Simulation summary

DFT (LDA) run on cubic SnInLaCa in F-43m, neutral Sn on the Ca site (Sn_{Ca}), 32-atom cell, from the pure elements (remark: doubtful: it includes the strain energy of another functional's geometry) finished: formation energy = 0.95 eV
DFT-PBEsol run on HfTiAl2 in P4/mmm, Na substituting for Hf, 1 in 8 finished: substitution energy = 2.10 eV